DFT results

mBJ predicts that ScInN2 (C2/m) has a hole effective mass m_h* harmonically averaged over directions of 0.803 m_e.